Computed values

Pd3SeS5 (R3), +1% biaxial strain in the (0001) plane by optB88-vdW → near-Fermi-level density of states (DOS, window half-width ≈ 0.2 eV) 0.349 states/eV per atom